First-principles data

Within rSCAN, the orthorhombic S₄SnZr(110) surface (Imma) (10.3 Å thick) (remark: doubtful: it includes the strain energy of another functional's geometry) is found to have a surface energy σ of 0.39 J m⁻².
A V_Sn× center (site 1 of 5) in trigonal S₆Se₄Sn₅ (P3m1) (45-atom simulation cell, with respect to the elemental phases) was studied in rVV10, where its E_form equals 4.01 eV.
Within HSE06 hybrid DFT, a Cd_Zn center (site 2 of 3) in orthorhombic BaZn₅ (Cmcm) (substituted fraction x = 1/20) is found to have a D(E) averaged from about 0.4 eV below to about 0.4 eV above EF of 0.346 states/eV per atom.
Within SevenNet-l3i5 (machine-learned potential), a Rh_Co center in C15 Co₂Nb (Fd-3m) (substituted fraction x = 1/16) is found to have a substitutional energy of -0.07 eV.